Calculated properties

According to DFT (r2SCAN), AsAuP in P2$_{1}$3 has an atomic volume of 19.0 A^3/atom.